Computed values

- gallium bismuthide (space group #194): PBEsol (remark: doubtful) E − E(CsCl-type) 8.04 meV/atom
- tetrataenite (FeNi), relaxed from Cmmm: PBE (remark: doubtful: it includes the strain energy of another functional's geometry) E − E(CsCl-type) -148.2 meV/atom
- TlBi (space group R-3m): PET-MAD-S 1.6 (machine-learned potential) E − E(CsCl-type) -67.77 meV/atom
- TiZn (space group #187): r2SCAN (remark: doubtful: it includes the strain energy of another functional's geometry) E − E(CsCl-type) 230.3 meV/atom
- ordered In0.5Ga0.5 (space group #166): rSCAN (remark: doubtful: it includes the strain energy of another functional's geometry) E − E(CsCl-type) -2.08 meV/atom